Simulation summary

Task: estimate the r2SCAN molecular dynamics result for the recoil ejection of SiH from the surface of Si(111), with one H on each top Si atom (kick 25° from the outward normal at a random open azimuth to the group SiH as a whole, which has 3 Si-Si bonds to the surface and whose Si lies 1.50 Å below the highest atom, 1.15 nm² cell at 0 K, one trajectory after a recoil of 10.03 eV).
Answer: sum of the sphere-projected local magnetic moments on the SiH at 93.36 fs 0.25 Bohr magnetons, sum of the sphere-projected local magnetic moments on the SiH at 119.26 fs 0.26 Bohr magnetons and sum of the sphere-projected local magnetic moments on the SiH at 149.94 fs 0.28 Bohr magnetons